First-principles data

Task: estimate the r²SCAN ΔSCF on r²SCAN+rVV10 geometries result for a surface Co atom (bonded to 9 Co, and to C of the adsorbate; 0.4 Å above the adsorbate-free surface's top heavy atom) beside intact adsorbed 1,3-dimethylimidazol-2-ylidene on bare Co(0001) (coverage 1.19 per nm²) (remark: its lab check passed, but had no case like this; about the mean of a spin-split line).
Answer: core-level Co 2p3/2 binding-energy shift (relative to the substrate's own line) -0.01 eV, initial-state part of the Co 2p3/2 shift (relative to the substrate's own line) -0.16 eV and final-state (screening) part of the Co 2p3/2 shift (relative to the substrate's own line) 0.15 eV

Q: What does HSE06 ΔSCF on r²SCAN+rVV10 geometries give for a Co atom (bonded to 7 C, and to 2 Hf of the surface) of intact adsorbed CoCp(CO)2 on clean m-HfO2(001) (coverage 0.95 per nm²) (remark: not checked against measurements; the surface is metastable, as it has a lower form; a bond of the surface opens; less sure for a transition metal in a compound)?
A: The core-level Co 2p3/2 binding-energy shift (relative to Co bonded to 7 C in gaseous CoCp(CO)2) is -1.24 eV.

Task: estimate the PBEsol ΔSCF on r²SCAN+rVV10 geometries result for a Co atom (bonded to 5 C; one of 2 alike) of intact adsorbed dicobalt hexacarbonyl tert-butylacetylene on bare cubic TaN(100), distorted (coverage 0.65 per nm²) (remark: not checked against measurements; the thin slab distorts; the surface is metastable, as it has a lower form; a lower magnetic state wasn't used; partly dissociated, with a bond stretched by over 18%; the slab is probably too thin, so it may be 0.4 eV off; less sure for a transition metal in a compound).
Answer: core-level Co 2p3/2 binding-energy shift (relative to Co bonded to 5 C and Co in gaseous CCTBA, after adding the adsorbate-free surface's work function) -3.49 eV

Task: estimate the RPBE ΔSCF on r²SCAN+rVV10 geometries result for a surface Co atom (bonded to 7 Si, and to O and Ru of the adsorbate; 0.7 Å below the adsorbate-free surface's top heavy atom) beside reacted RuO4 (split into O3Ru (on Co and Si) and O (on Co and Si)) on bare CoSi2(111) slab whose topmost trilayer is Si–Co–Si (coverage 0.91 per nm²) (remark: its lab check passed, but had no case like this; other products may be lower).
Answer: core-level Co 2p3/2 binding-energy shift (relative to the substrate's own line) -0.47 eV